Formula  Symmetry  Case  Theory  Remark  Result
ordered PbS0.75Se0.25  R-3m  -2.4% uniaxial deformation along [0001]  DFT (PBEsol)  -  volume 26.1 Å³ per atom
ordered PtGe0.25Si0.75  Pm  biaxial ε∥ = +0.5%, (010) plane  DFT (PBEsol)  -  volume 15.3 Å³ per atom
ordered Ta0.5Nb0.5C  R-3m  at 5 GPa  DFT-LDA  -  volume 10.7 Å³ per atom
Ba2FeNbO6 (barium iron niobate)  P4/mmm  relaxed from orthorhombic Amm2  DFT-LDA  -  net moment 0.40 μB per atom
K3ClI2  P-3m1  biaxial ε∥ = -2.4%, (11-20) plane  LAK  -  theoretical smallest direct gap 4.347 eV
InGa2N2Sb  Imm2  +2% biaxial strain parallel to (001), zero out-of-plane strain  DFT (PBEsol)  -  density of states within about 0.2 eV of the Fermi level 0.200 states/eV per atom; mean in-plane stress, positive in tension 3.674 GPa
beta-quartz silica  -  biaxial ε∥ = +1.6%, (10-10) plane  DFT (PBE)  -  mean in-plane stress, positive in tension 3.314 GPa
Ba2RuSnO6  P4/mmm  biaxial ε∥ = -1%, (001) plane  DFT (PBEsol)  -  volume 13.1 Å³ per atom
CoNiSi4  R-3m  biaxial ε∥ = -2%, (0001) plane  DFT (r2SCAN)  -  strain normal to the (0001) plane 1.239 %
ordered InSe0.75S0.25  P3m1  -  TPSS  -  mean electron mass 0.10 electron masses
Ti8Si5Ge3  P2/m  +3% uniaxial strain along [001]  PET-OMAD-S (machine-learned potential)  doubtful  energy relative to the unstrained cell 7.501 meV/atom; uniaxial stress, positive in tension 5.401 GPa
K2TaNbO6  R3m  -  DFT (PBE)  -  volume 13.2 Å³ per atom